First-principles data

Compound	Symmetry	System	Method	Result
IrZnIn2	P63/mmc, #194	-	DFT-PBEsol	lowest optical phonon at the zone centre (negative if imaginary) 57.34 cm⁻¹
half-Heusler MgNiSb	F-43m, #216	point defect In_Mg, 1 in 8	DFT-r2SCAN	lattice constant a 6.054 Å; mean distance from the doped site to its 4 nearest neighbours 2.601 Å; change in volume per atom 1.056 %
NbTe2	P63/mmc, #194	ultrathin sheet, 3 layers	HISS	work function 4.82 eV
Fr4RbBr5 (100) surface	Immm, #71	5.1 Å film	DFT-r2SCAN	electron affinity 1.14 eV
ordered Sn0.5Ge0.5Si2N4	Pm, #6	point defect Al_Si (site 3 of 4), 1 in 8	DFT-PBEsol	substitution energy 1.61 eV
CrBO4	I-4, #82	-	DFT-PBEsol	elastic constant C44 22.17 GPa; largest spin moment on one atom 0.766 μB; Poisson's ratio (Hill average) 0.139; longitudinal speed of sound in a polycrystal 4.899 km/s; transverse speed of sound in a polycrystal 3.172 km/s; elastic Debye temperature 444.3 K
Sc2GeS	R-3m, #166	-	PET-OMat-S (machine-learned potential)	shear modulus (Hill average) 38.03 GPa; Young's modulus (Hill average) 98.14 GPa; elastic constant C11 111.2 GPa; elastic constant C12 55.46 GPa; elastic constant C13 59.56 GPa; elastic constant C33 134.1 GPa
MgTi2C (11-20) surface	R3m, #160	9.2 Å film	DFT-r2SCAN	density of states within about 0.2 eV of the Fermi level 0.741 states/eV per atom
Nb3Mo2	I4/mmm, #139	point defect Fe_Mo, 1 in 10	DFT-r2SCAN	lattice constant a 3.215 Å; lattice constant c 16.18 Å; mean distance from the doped site to its 8 nearest neighbours 2.748 Å; change in volume per atom -1.127 %
HfVBr6	P-31m, #162	-	HSE06+D3(BJ)	calculated widest gap near the Fermi level 2.272 eV; calculated gap between filled and empty levels 2.272 eV; largest spin moment on one atom 2.589 μB
Sr2Au2Sb (100) surface	Immm, #71	11.4 Å film	DFT-r2SCAN	surface energy 0.65 J/m2
Pb3CdSnTe5	Cm	-	HISS	calculated band gap 0.77 eV